crystal & space group & method & V/N [Å³/atom] \\
\hline
titanium rhodium telluride (Ti$_6$RhTe$_2$) & P$\bar{6}$2m, #189 & PET-OMat-S (machine-learned potential) & 18.1 \\
Ta$_4$CO$_3$ & Pm$\bar{3}$m, #221 & r2SCAN & 11.1 \\
La$_3$As$_2$Sb & P$\bar{3}$m1, #164 & optB88-vdW & 31.7 \\
Hf4AuC2P & P-6m2 & r2SCAN & 15.8 \\